compound  symmetry  system  method  remark  result  experimental value
Mg3 O6 W1  R3, no. 146  -  HSE  -  computed electronic band gap 4.33 eV  -
rock-salt TlCl  Fm-3m  +2% biaxial strain in the (110) plane, other dimensions held  GGA-PBEsol  without LO-TO splitting  maximum zone-center phonon frequency (no LO-TO splitting) 67 cm-1  unstrained TlCl (Pm-3m): zone-centre TO phonon = 63.7 cm⁻¹ (table mostly at 300 K)
NaCl-type CdSe  -  -  rev-vdW-DF2  -  B_0 66 GPa  bulk modulus = 74 GPa (6-coordinate, high-pressure phase)
C1 Ga2 S1  P-4m2, no. 115  -  HSE  -  effective mass of electrons 0.26 m_0  -
AgAuNiIn  P3m1  -  HSE  -  volume 17.1 Å3/atom  -
FePtAl2  P4/mmm  -  r²SCAN  -  elastic Debye temperature θ_D 452.5 K  -
BaSrO4  C2/m  at 12 GPa  G0W0+BSE  -  ground-state direct-exciton binding energy 1.383 eV; reflectance (589 nm) 9.146 %; 589 nm refractive index 1.867  -
Ag4 Co3 Cu1  P2/m, no. 10  +0.5% (001) biaxial strain  GGA-PBEsol  -  net magnetic moment μ 0.62 μ_B/atom  -